Calculated properties

tetragonal BaLa2Sn3O10 in P4/mmm was studied in r2SCAN, where its mean electron effective mass equals 0.30 m_e.
Within HSE06, tetragonal Al2TeSe4 in I4/m is found to have a calculated least direct gap of 2.58 eV.
Within r2SCAN, monoclinic AuRhS2 in C2/m is found to have a volume of 18 Å³/atom.
Within r2SCAN, Mg3Ir in P63cm is found to have a density of 6.02 g/cm³, an energy above competing phases of -30 meV/atom, a cohesive energy of 3.41 eV/atom and a states at Fermi level of 0.34 per eV per atom.
Within r2SCAN+rVV10, rhombohedral K3SbSe3S in R3c is found to have a net magnetic moment of 0.0 μB/atom.
Within PBEsol, MoZn9 in R-3m is found to have a mean linear thermal expansion at 300 K in the full quasi-harmonic approximation by PBEsol of 19.8 10⁻⁶/K and a share of the other modes' expansion at 300 K that stiffening modes cancel, by PBEsol of 0.0 %.
rhombohedral TlInI2 in R-3m was studied in r2SCAN+rVV10, where its net magnetic moment equals 0.0 μB/atom.
tetragonal La2NiOsSi6 in P4mm was studied in r2SCAN+rVV10, where its density equals 6.59 g/cm³, its energy above competing phases equals 17 meV/atom, its cohesive energy equals 5.77 eV/atom and its states at Fermi level equals 0.28 per eV per atom.
orthorhombic niobyl phosphate in Imm2 was studied in r2SCAN, where its calculated Kane energy of the transition across the least direct gap equals 0.16 eV.
monoclinic TeOF2 in P2_1 was studied in HSE06, where its calculated band gap equals 5.8 eV.
orthorhombic CdSnSBr2 in Cmcm was studied in r2SCAN+rVV10 with independent particles and HSE06's gap, where absorption reaches 1 per μm (remark: by direct transitions alone, 0.24 eV above the indirect gap), where its photon energy at which absorption reaches 1 per μm equals 3.23 eV.
Within r2SCAN, CrB-type YGe in Cmcm is found to have a lowest optical vibration at Γ of 111 cm⁻¹ and a highest vibration at Γ, without the longitudinal shift of 208 cm⁻¹.
Within HSE06, alpha-BiBO in C2 is found to have a static dielectric constant of 8. Measurements on it find a static permittivity of 13.8 (α, single crystal, 298 K, component eps33, constant stress).
Within HSE06, monoclinic WTeO5 in P2_1 is found to have a calculated least direct gap of 4.28 eV.
Within r2SCAN+rVV10, tetragonal Cs3HgH4Cl in I4/mcm is found to have a density of 4.26 g/cm³ and a cohesive energy of 2.18 eV/atom.
Within r2SCAN, monoclinic Rb3(N3)Cl2 in C2/m is found to have a net magnetic moment of 0.0 μB/atom.
Ca2Pd2In in C2/c was studied in r2SCAN, where its net magnetic moment equals 0.0 μB/atom.
Within PBEsol, rhombohedral Ti2Be3Zn in R-3m is found to have a density of 4.45 g/cm³ and a states at Fermi level of 0.57 per eV per atom.
monoclinic NiBi6Br in C2/m (no spin) was studied in r2SCAN+rVV10, where its formation energy equals -0.1 eV/atom.
Within r2SCAN+D4, 2H-molybdenum diselenide is found to have a density-of-states mass of the electrons of 3.35 mₑ, an electrons' least distance to the next band, among the states near their edge of 0.00 eV, an electron mass in the lightest direction of 0.54 mₑ, an electron mass in the heaviest direction of 43.51 mₑ, an electrons' distance to the next band at their edge of 0.00 eV and a density-of-states mass of the holes of 1.19 mₑ. In experiments on MoSe2 (P63/mmc), the electron mass is 0.8 m_e (monolayer).
Within r2SCAN+rVV10, orthorhombic cesium calcium iodide in Pnma is found to have a volume of 45 Å³/atom.
Within DD-r2SCANH with spin-orbit coupling, orthorhombic Rb2TeSe2 in Cmc2_1 is found to have a calculated band gap of 1.7 eV.
Within r2SCAN+rVV10, tetragonal yttrium dicarbide in I4/mmm is found to have a highest plasma frequency of any direction of 7.60 eV.
Within isotropic Eliashberg theory in r2SCAN, NaLaCu2Sb2 in P-6m2 is found to have a superconducting temperature by isotropic Eliashberg theory in r2SCAN of 0.0 K.
Ba2BeP2 in Ibam was studied in r2SCAN+rVV10, where its net magnetic moment equals 0.0 μB/atom.
tetragonal TiCoAl5 in P4/mmm was studied in r2SCAN, where its resistivity at 300 K of a square wire 8 nm wide in r2SCAN equals 22.8 μΩ cm.
Within isotropic Eliashberg theory in PBEsol, cubic ScMgRu2 in Fm-3m is found to have a superconducting temperature by isotropic Eliashberg theory of 1.7 K.
Th2SbAsN2 in P-4m2 was studied in r2SCAN+rVV10, where its formation energy equals -1.5 eV/atom.
monoclinic YTiNbO6 in P2_1/m was studied in HSE06, where its calculated least direct gap equals 4.48 eV.
hexagonal NiIr7 in P-6m2 was studied in r2SCAN+rVV10 (remark: the magnetic order is undecided), where its largest atomic moment equals 0.54 μB, its magnetisation equals 0.08 T, its size of the spin polarisation at Fermi level equals 10 % and its lead of parallel spins over the best other order equals 1 meV per magnetic atom.
orthorhombic Zn2In2N3F in Pmc2_1 was studied in the Wannier-Mott model (on r2SCAN's masses and permittivity), where its radius of the exciton by the Wannier-Mott model equals 51.5 Å and its binding energy of the exciton by the Wannier-Mott model equals 0.021 eV.
Within at 1550 nm, r2SCAN carried to HSE06's gap by Miller's rule, chalcopyrite lithium indium telluride in I-42d (wavelength: 1550) is found to have a largest phase-matched effective d at 1550 nm of 0.00 pm/V, a phase-matched d²/n³ at 1550 nm of 0.00 pm²/V², a powder's d at 1550 nm of 37.20 pm/V and a d for like polarisations at 1550 nm in the best direction of 50.82 pm/V.